First-principles data

crystal & space group & theory & magnetic moment [μB/atom] \\
\hline
Mn5Al & C2/m & r2SCAN & 0.0 \\
Sc2BC2 & I4/mmm & r2SCAN & 0.0 \\
Mn2Ni5Ge & Pbam & r2SCAN & 1.3 \\
CaZn2P2 & P-3m1 & r2SCAN & 0.0 \\